Simulation summary

crystal	case	functional	remark	result
gas-phase ligand exchange Ru(C2H5)Cp(CO)2 + AlH3 → RuH(C2H5)(CO)2 + AlH2Cp	-	PW6B95-D3(BJ)//ωB97X-D3(BJ) (ωB97X-V for some structures)	not checked against measurements	molar reaction enthalpy Δ_rH at T = 298 K 91.2 kJ/mol
gas-phase reaction SiMe3(NC4H8) + H2O → SiMe3(OH) + pyrrolidine	NC4H8: pyrrolidino	ωB97M-V//PBE0-D3(BJ)	not checked against measurements	ΔH(298 K) of reaction -37.9 kJ/mol; free energy change ΔG for the reaction at 298 K, 1 bar -46 kJ/mol; free energy change ΔG for the reaction at 500 K, 1 bar -53 kJ/mol; free energy change ΔG for the reaction at 700 K, 1 bar -60 kJ/mol
reaction of Al(CH3)2Cl with SiHCl3 to form Al(SiCl3)(CH3)2 and HCl in the gas phase	-	PW6B95-D3(BJ)//ωB97X-D3(BJ)	not checked against measurements	molar reaction enthalpy Δ_rH at T = 298 K 154.5 kJ/mol
gas-phase reaction Rh(C2H4)2(acac) → Rh(C2H4)(acac) + C2H4	acac: acetylacetonate	PBE0-D3(BJ)	not checked against measurements	enthalpy change for the reaction at 298 K 175.7 kJ/mol; ΔS_rxn (298 K, 1 bar) 180 J/(mol K)